According to HSE06, chalcopyrite cadmium silicon diarsenide in I4̄2d (remark: doubtful: it includes the strain energy of another functional's geometry) has a heat of formation of -0.2 eV per atom. Measurements on CdSiAs2 (I-42d) find a formation enthalpy of -74.5 kJ/mol.
At the BEEF-vdW level, ScTaGa in P4/nmm (remark: doubtful: it includes the strain energy of another functional's geometry) shows a heat of formation of -0.4 eV per atom.
According to r²SCAN, PdNi₄Cu₄ in I4/mmm has a heat of formation of 0.0 eV per atom.
At the r2SCAN+D3(BJ)-ATM level, cesium tetrafluoroantimonate (CsSbF₄) in C2 shows a heat of formation of -2.7 eV per atom.
At the mBEEF level, Au₅BiS₄ in P1̄ (remark: doubtful: it includes the strain energy of another functional's geometry) shows a heat of formation of -0.1 eV per atom.
According to PET-OMat-S (machine-learned potential), W₂Co₃Pt₄ in C2/m has a heat of formation of -0.2 eV per atom.
At the rev-vdW-DF2 level, CoCrS₂Br₂ in P2₁/m shows a heat of formation of -0.7 eV per atom.
At the MS-B86bl level, HfZrTiSe₆ in Cm (remark: doubtful: it includes the strain energy of another functional's geometry) shows a heat of formation of -1.2 eV per atom.
According to r²SCAN, In₃GaPSb₃ in Cm has a heat of formation of -0.3 eV per atom.
According to PBEsol, Hg2Zn3Te5 in R3m has a heat of formation of -0.3 eV per atom.
According to MACE-MPA-0 (machine-learned potential), NiAu₄Ag in P4/mmm has a heat of formation of 0.0 eV per atom.
According to r²SCAN, Mo₈AlCdGe₂C₄ in Imm2 has a heat of formation of -0.1 eV per atom.
At the PBEsol level, ZrScCo₄Al₂ in P4/mmm shows a heat of formation of -0.5 eV per atom.
According to PET-MAD-S 1.6 (machine-learned potential), Ca₂AgGa₅ in Cmcm has a heat of formation of -0.4 eV per atom.
At the r²SCAN level, Au₄In₅Sn₃ in I4̄2m shows a heat of formation of -0.2 eV per atom.
According to r²SCAN, HfTaNb₂Ni₄Si₈ in I4mm (remark: doubtful: it includes the strain energy of another functional's geometry) has a heat of formation of -0.6 eV per atom.
At the MACE-MPA-0 (machine-learned potential) level, La₂Ni₃AlGe₄ in P4̄m2 shows a heat of formation of -0.7 eV per atom.
According to SG4, Ti₃Sb in Pm3̄m (remark: doubtful: it includes the strain energy of another functional's geometry) has a heat of formation of -0.4 eV per atom.
At the PBEsol level, VPt₅Ni₆ in Immm shows a heat of formation of -0.2 eV per atom.
At the OFR2 level, Ti₃TaW₄ in Cmm2 (remark: doubtful: it includes the strain energy of another functional's geometry) shows a heat of formation of 0.0 eV per atom.
According to OFR2, Nb5Co4Ru2Pt in Imm2 (remark: doubtful: it includes the strain energy of another functional's geometry) has a heat of formation of -0.2 eV per atom.
At the SOGGA level, YPtSn in P6̄2m (remark: doubtful: it includes the strain energy of another functional's geometry) shows a heat of formation of -1.1 eV per atom.
At the r²SCAN level, Ti₃MoRh₂ in P3̄m1 shows a heat of formation of -0.7 eV per atom.
At the HSE06 level, Ti6MnP2 in P-62m (remark: doubtful: it includes the strain energy of another functional's geometry) shows a heat of formation of -0.6 eV per atom.